Simulation summary

Within r2SCAN, PbAl2O4 [Ama2] is found to have an O a-axis RMS displacement at 298 K of 0.110 Å, a u_rms(O) along b at 298 K of 0.103 Å and a u_rms of O along c at 298 K of 0.088 Å.
Ca5MnP4 [Cm] was studied in r2SCAN, where its Ca a-axis RMS displacement at 298 K equals 0.113 Å, its u_rms(Ca) along b at 298 K equals 0.101 Å, its u_rms of Ca along c at 298 K equals 0.120 Å, its Mn a-axis RMS displacement at 298 K equals 0.100 Å, its u_rms(Mn) along b at 298 K equals 0.091 Å and its u_rms of Mn along c at 298 K equals 0.102 Å.
Within r²SCAN+rVV10, Ba₂YGaTe₅ [Cmc2₁, No. 36] is found to have a Ba a-axis RMS displacement at 298 K of 0.100 Å, a u_rms(Ba) along b at 298 K of 0.134 Å, a u_rms of Ba along c at 298 K of 0.124 Å, an Y a-axis RMS displacement at 298 K of 0.098 Å, a u_rms(Y) along b at 298 K of 0.119 Å and a u_rms of Y along c at 298 K of 0.111 Å.
Within r2SCAN, Zn₂Si₂As₃P [C2, No. 5] is found to have an As a-axis RMS displacement at 298 K of 0.082 Å, a u_rms(As) along b at 298 K of 0.080 Å, a u_rms of As along c at 298 K of 0.080 Å, a P a-axis RMS displacement at 298 K of 0.077 Å, a u_rms(P) along b at 298 K of 0.080 Å and a u_rms of P along c at 298 K of 0.081 Å.
Within r²SCAN+rVV10, Ti(H₂PO₄)(PO₄) [P2₁/c, No. 14] is found to have a P a-axis RMS displacement at 298 K of 0.071 Å, a u_rms(P) along b at 298 K of 0.091 Å, a u_rms of P along c at 298 K of 0.079 Å, an O a-axis RMS displacement at 298 K of 0.107 Å, a u_rms(O) along b at 298 K of 0.129 Å and a u_rms of O along c at 298 K of 0.110 Å.
Within r²SCAN+U, wolframite-type MnMoO₄ [P2/c, No. 13] is found to have an O a-axis RMS displacement at 298 K of 0.085 Å, a u_rms(O) along b at 298 K of 0.087 Å and a u_rms of O along c at 298 K of 0.083 Å.
Within r²SCAN+rVV10, GeAsS [Pnna] is found to have a S a-axis RMS displacement at 298 K of 0.135 Å, a u_rms(S) along b at 298 K of 0.129 Å and a u_rms of S along c at 298 K of 0.128 Å.
BaPtRuO6 [P312] was studied in r2SCAN, where its u_rms of Ba along c at 298 K equals 0.085 Å, its rms displacement of Ba perpendicular to c at 298 K equals 0.108 Å, its u_rms of Pt along c at 298 K equals 0.086 Å, its rms displacement of Pt perpendicular to c at 298 K equals 0.069 Å, its u_rms of Ru along c at 298 K equals 0.089 Å and its rms displacement of Ru perpendicular to c at 298 K equals 0.071 Å.
Within r2SCAN, Ca₃F₇ [C2/m, No. 12] is found to have a Ca a-axis RMS displacement at 298 K of 0.087 Å, a u_rms(Ca) along b at 298 K of 0.083 Å, a u_rms of Ca along c at 298 K of 0.104 Å, a F a-axis RMS displacement at 298 K of 0.103 Å, a u_rms(F) along b at 298 K of 0.107 Å and a u_rms of F along c at 298 K of 0.119 Å.
BaHfGe2O7 [C2] was studied in r2SCAN, where its Ge a-axis RMS displacement at 298 K equals 0.064 Å, its u_rms(Ge) along b at 298 K equals 0.070 Å, its u_rms of Ge along c at 298 K equals 0.063 Å, its O a-axis RMS displacement at 298 K equals 0.094 Å, its u_rms(O) along b at 298 K equals 0.091 Å and its u_rms of O along c at 298 K equals 0.095 Å.
CuWO₃F₂ [P2₁/m, No. 11] was studied in r2SCAN, where its Cu a-axis RMS displacement at 298 K equals 0.107 Å, its u_rms(Cu) along b at 298 K equals 0.088 Å, its u_rms of Cu along c at 298 K equals 0.073 Å, its W a-axis RMS displacement at 298 K equals 0.057 Å, its u_rms(W) along b at 298 K equals 0.073 Å and its u_rms of W along c at 298 K equals 0.060 Å.
Rb₂TiTeO₆ [R3, No. 146] was studied in r2SCAN, where its u_rms of O along c at 298 K equals 0.100 Å and its rms displacement of O perpendicular to c at 298 K equals 0.097 Å.
GeAsSe [Pnna] was studied in r²SCAN+rVV10, where its Se a-axis RMS displacement at 298 K equals 0.135 Å, its u_rms(Se) along b at 298 K equals 0.132 Å and its u_rms of Se along c at 298 K equals 0.126 Å.
Within r²SCAN+U, AgNi₂TeO₆ [P1, No. 1] is found to have an Ag a-axis RMS displacement at 298 K of 0.073 Å, a u_rms(Ag) along b at 298 K of 0.070 Å, a u_rms of Ag along c at 298 K of 0.075 Å, a Ni a-axis RMS displacement at 298 K of 0.069 Å, a u_rms(Ni) along b at 298 K of 0.070 Å and a u_rms of Ni along c at 298 K of 0.071 Å.
LaRhSbO₆ [P312, No. 149] was studied in r2SCAN, where its u_rms of O along c at 298 K equals 0.091 Å and its rms displacement of O perpendicular to c at 298 K equals 0.086 Å.
Ag₂CdSiSeS₃ [Cm, No. 8] was studied in r2SCAN, where its Ag a-axis RMS displacement at 298 K equals 0.197 Å, its u_rms(Ag) along b at 298 K equals 0.228 Å, its u_rms of Ag along c at 298 K equals 0.176 Å, its Cd a-axis RMS displacement at 298 K equals 0.138 Å, its u_rms(Cd) along b at 298 K equals 0.137 Å and its u_rms of Cd along c at 298 K equals 0.153 Å.
Ag₂GaBS₄ [I-4, No. 82] was studied in r2SCAN, where its u_rms of S along c at 298 K equals 0.112 Å and its rms displacement of S perpendicular to c at 298 K equals 0.096 Å.
Within r²SCAN+U, MgFeTeO6 [P312] is found to have a u_rms of Mg along c at 298 K of 0.082 Å, an rms displacement of Mg perpendicular to c at 298 K of 0.087 Å, a u_rms of Fe along c at 298 K of 0.077 Å, an rms displacement of Fe perpendicular to c at 298 K of 0.060 Å, a u_rms of Te along c at 298 K of 0.070 Å and an rms displacement of Te perpendicular to c at 298 K of 0.056 Å.
Ag₂CdSnTe₂Se₂ [Fmm2, No. 42] was studied in r²SCAN+rVV10, where its Sn a-axis RMS displacement at 298 K equals 0.128 Å, its u_rms(Sn) along b at 298 K equals 0.127 Å, its u_rms of Sn along c at 298 K equals 0.126 Å, its Te a-axis RMS displacement at 298 K equals 0.196 Å, its u_rms(Te) along b at 298 K equals 0.135 Å and its u_rms of Te along c at 298 K equals 0.142 Å.
Within r2SCAN, Ca₂MoO₅ [C2, No. 5] is found to have an O a-axis RMS displacement at 298 K of 0.094 Å, a u_rms(O) along b at 298 K of 0.118 Å and a u_rms of O along c at 298 K of 0.097 Å.
TaNbV2O6 [R3] was studied in r²SCAN+U, where its u_rms of O along c at 298 K equals 0.076 Å and its rms displacement of O perpendicular to c at 298 K equals 0.075 Å.
AgGeF₆ [P-1, No. 2] was studied in r2SCAN, where its F a-axis RMS displacement at 298 K equals 0.133 Å, its u_rms(F) along b at 298 K equals 0.139 Å and its u_rms of F along c at 298 K equals 0.136 Å.
Mg₂CdZn₂S₅ [I-4m2, No. 119] was studied in r2SCAN, where its u_rms of S along c at 298 K equals 0.105 Å and its rms displacement of S perpendicular to c at 298 K equals 0.103 Å.
SrAg₂SnSe₂S₂ [C2, No. 5] was studied in r²SCAN+rVV10, where its Sn a-axis RMS displacement at 298 K equals 0.107 Å, its u_rms(Sn) along b at 298 K equals 0.114 Å, its u_rms of Sn along c at 298 K equals 0.103 Å, its Se a-axis RMS displacement at 298 K equals 0.120 Å, its u_rms(Se) along b at 298 K equals 0.120 Å and its u_rms of Se along c at 298 K equals 0.115 Å.
Within r²SCAN+rVV10, CdZn₄Te₄Se [Imm2, No. 44] is found to have a Te a-axis RMS displacement at 298 K of 0.109 Å, a u_rms(Te) along b at 298 K of 0.108 Å, a u_rms of Te along c at 298 K of 0.110 Å, a Se a-axis RMS displacement at 298 K of 0.117 Å, a u_rms(Se) along b at 298 K of 0.105 Å and a u_rms of Se along c at 298 K of 0.117 Å.
Cu2Ga2Se3S [C2] was studied in r2SCAN, where its Se a-axis RMS displacement at 298 K equals 0.094 Å, its u_rms(Se) along b at 298 K equals 0.092 Å, its u_rms of Se along c at 298 K equals 0.091 Å, its S a-axis RMS displacement at 298 K equals 0.089 Å, its u_rms(S) along b at 298 K equals 0.092 Å and its u_rms of S along c at 298 K equals 0.093 Å.
Cd₂Sn₂SbAs₃ [C2, No. 5] was studied in r²SCAN+rVV10, where its Sb a-axis RMS displacement at 298 K equals 0.123 Å, its u_rms(Sb) along b at 298 K equals 0.113 Å, its u_rms of Sb along c at 298 K equals 0.115 Å, its As a-axis RMS displacement at 298 K equals 0.113 Å, its u_rms(As) along b at 298 K equals 0.113 Å and its u_rms of As along c at 298 K equals 0.112 Å.
NaZn(CO₃)(OH) [Pc, No. 7] was studied in r2SCAN, where its H a-axis RMS displacement at 298 K equals 0.167 Å, its u_rms(H) along b at 298 K equals 0.157 Å, its u_rms of H along c at 298 K equals 0.143 Å, its C a-axis RMS displacement at 298 K equals 0.113 Å, its u_rms(C) along b at 298 K equals 0.100 Å and its u_rms of C along c at 298 K equals 0.094 Å.
BaNiAtO₆ [C2, No. 5] was studied in r²SCAN+U, where its At a-axis RMS displacement at 298 K equals 0.066 Å, its u_rms(At) along b at 298 K equals 0.066 Å, its u_rms of At along c at 298 K equals 0.079 Å, its O a-axis RMS displacement at 298 K equals 0.098 Å, its u_rms(O) along b at 298 K equals 0.099 Å and its u_rms of O along c at 298 K equals 0.106 Å.
Within r2SCAN, TlSrVO₄ [P2₁2₁2₁, No. 19] is found to have a Tl a-axis RMS displacement at 298 K of 0.125 Å, a u_rms(Tl) along b at 298 K of 0.107 Å, a u_rms of Tl along c at 298 K of 0.127 Å, a Sr a-axis RMS displacement at 298 K of 0.104 Å, a u_rms(Sr) along b at 298 K of 0.086 Å and a u_rms of Sr along c at 298 K of 0.094 Å.
Cu2HgGeTe3S [Cm] was studied in r²SCAN+rVV10, where its Ge a-axis RMS displacement at 298 K equals 0.104 Å, its u_rms(Ge) along b at 298 K equals 0.103 Å, its u_rms of Ge along c at 298 K equals 0.099 Å, its Te a-axis RMS displacement at 298 K equals 0.111 Å, its u_rms(Te) along b at 298 K equals 0.107 Å and its u_rms of Te along c at 298 K equals 0.111 Å.
Cu₂ZnGeTe₂S₂ [Fmm2, No. 42] was studied in r2SCAN, where its S a-axis RMS displacement at 298 K equals 0.099 Å, its u_rms(S) along b at 298 K equals 0.097 Å and its u_rms of S along c at 298 K equals 0.097 Å.